DFT results

r²SCAN on r²SCAN+rVV10 geometries run on unsupported 6-cation-layer (100) slab cleaved from ferroelectric o-ZrO2 (Pca21), polar axis c, 1×2 cell, bare, doped with 2 Gd for Zr and 1 O vacancy per 51 Å² cell, dopants in the middle layers (remark: not checked against measurements; the doped film is only metastable) finished: solution energy (taking up bixbyite Gd2O3 and giving off monoclinic ZrO2) = 0.682 eV per Gd, magnitude of the change on doping in the vacuum-level step = 0.33 eV
r²SCAN+rVV10 run on O-bound (ethylcyclopentadienyl)ruthenium fragment from the reaction of (EtCp)2Ru with surface O-H (byproduct EtCpH) on amorphous Ta2O5 having 4.7 OH per nm², reaction Ru(EtCp)* + H2 → RuH(EtCp)* + H* (with that H on an atom that held the fragment), lateral cell area: 1.27 nm² (remark: one patch of a glass that a learned potential made; the slab has a lower form) finished: H-O distance at the transition state (a bond that the reaction forms) = 1.36 Å, Ru-H distance at the transition state (a bond that the reaction forms) = 1.77 Å, H-H distance at the transition state (a bond that the reaction breaks) = 0.95 Å, lower bound on the transition state's imaginary frequency = 637 cm-1, zero-point correction to the transition-state energy (relative to the separated reactants) = 0.10 eV
RPBE//rev-vdW-DF2 run on reaction Ru(dmbd)* → Ru(CH3C(CH)C(CH2)CH3)* + H* on Ru(10-11), dmbd: 2,3-dimethylbutadiene (remark: this method puts whole depositions too far uphill) finished: reaction energy (each species adsorbed separately) = -0.28 eV
harmonic transition-state theory on optB88-vdW//rev-vdW-DF2 run on surface reaction CH3N(CH3)CHCHN(CH3)CH3* + O* ⟶ CH3N(CH3)CHCN(CH3)CH3* + OH* on the Co(0001) slab (remark: the same calculation in rev-vdW-DF2 missed its lab check on barriers) finished: log10 of the forward rate constant in s⁻¹ (200 °C, per site at unit coverages) = 4.0, log10 of the forward rate constant in s⁻¹ (300 °C, per site at unit coverages) = 5.6, log10 of the forward rate constant in s⁻¹ (400 °C, per site at unit coverages) = 6.7, log10 of the backward rate constant in s⁻¹ (300 °C, per site at unit coverages) = 5.0